* Si (elemental silicon), Pt-Zn pair (PtSi–ZnSi), charge state 0: DFT-r2SCAN (remark: such values missed their lab check; one k-point can split like atoms by about 0.3 eV; the frozen core may make Si's shifts 10 to 20% too large) initial-state shift in Si 2p core-electron binding energy (ΔCEBE) from its perfect-crystal value, for a single atom 2.8 Å from the defect center -0.30 eV, mean initial-state Si 2p binding energy shift of 2 atoms at 2.9 Å from the defect centre, relative to the pristine crystal -0.30 eV, mean initial-state Si 2p binding energy shift of 3 atoms at 3.1 Å from the defect centre, relative to the pristine crystal 0.33 eV, mean initial-state Si 2p binding energy shift of 2 atoms at 4.0 Å from the defect centre, relative to the pristine crystal -0.12 eV, mean initial-state Si 2p binding energy shift of 5 atoms at 4.1 Å from the defect centre, relative to the pristine crystal 0.00 eV, mean initial-state Si 2p binding energy shift of 3 atoms at 4.6 Å from the defect centre, relative to the pristine crystal -0.01 eV
* α-quartz SiO2 (space group P3221), Zr on Si's site next to interstitial Cu, charge +1: DFT-r2SCAN (remark: such values missed their lab check) Si 2p binding energy shift from the defect-free crystal in the initial-state approximation, for one atom 4.1 Å from the defect centre (lower value of 2 site types at this distance) 1.00 eV, initial-state Si 2p core-level shift (CLS, binding-energy scale) from pristine bulk for one atom in the shell 4.1 Å from the defect center, higher in value of the shell's 2 site classes 1.21 eV, initial-state shift in Si 2p core-electron binding energy (ΔCEBE) from its perfect-crystal value, for a single atom 4.2 Å from the defect center 0.94 eV, initial-state shift in O 1s core-electron binding energy (ΔCEBE) from its perfect-crystal value, for a single atom 5.2 Å from the defect center 0.94 eV
* zinc-blende Si₀.₅Ge₀.₅, Pt replacing Si (PtSi), atomically ordered alloy, defect with charge q = +2: DFT-r2SCAN (remark: such values missed their lab check; one k-point can split like atoms by about 0.3 eV; the frozen core may make Si's shifts 10 to 20% too large) mean initial-state Si 2p binding energy shift of 9 atoms at 3.9 Å from the defect centre, relative to the pristine crystal 0.44 eV, mean initial-state Si 2p binding energy shift of 3 atoms at 4.0 Å from the defect centre, relative to the pristine crystal 0.45 eV